formula & space group & method & enthalpy of formation [eV per atom] \\
\hline
Hg3MoTe2 & P-6m2 & r2SCAN meta-GGA & -0.14 \\
NaSc6HfTa2C6Cl6 & C2/m & r2SCAN meta-GGA & -1.56 \\
AlLaSi & P-6m2 & r2SCAN meta-GGA & -0.73 \\
SiTeCl2 & Cmcm & HSE06 hybrid DFT & -0.86 \\
Sr2Bi2O7 & Imma & HSE06 hybrid DFT & -1.67 \\
BiAs & R3 & r²SCAN+D4 & 0.04 \\
Pd$_{3}$Te & I-4 & r2SCAN meta-GGA & -0.24 \\
Fe4Ni15Ge & Cm & r2SCAN meta-GGA & -0.12 \\